Calculated properties

According to a dielectric-dependent hybrid with spin–orbit coupling, the interface of SrHfO₃ with LaScO₃, (001) orientation, at the in-plane lattice constant of LaGa₀.₅In₀.₅O₃ has a valence band offset (SrHfO₃ relative to LaScO₃) of -0.481 eV, a calculated Eg(SrHfO₃) of 6.304 eV and a calculated Eg(LaScO₃) of 6.187 eV.
According to a dielectric-dependent hybrid with spin–orbit coupling, the interface of Ba₀.₅Sr₀.₅Sn₀.₅Ti₀.₅O₃ with KTaO₃, (001) orientation, at the in-plane lattice constant of KTaO₃ has a valence band offset (Ba₀.₅Sr₀.₅Sn₀.₅Ti₀.₅O₃ relative to KTaO₃) of -0.012 eV, a calculated Eg(Ba₀.₅Sr₀.₅Sn₀.₅Ti₀.₅O₃) of 5.162 eV and a calculated Eg(KTaO₃) of 3.775 eV.